Computed values

[r2SCAN] B2BaRh2 in Fddd: shear modulus = 59.5 GPa, Young's modulus = 156 GPa, Poisson ratio = 0.31, density = 7.57 g/cm³, hydrostatic bulk modulus = 136 GPa, universal anisotropy index = 0.30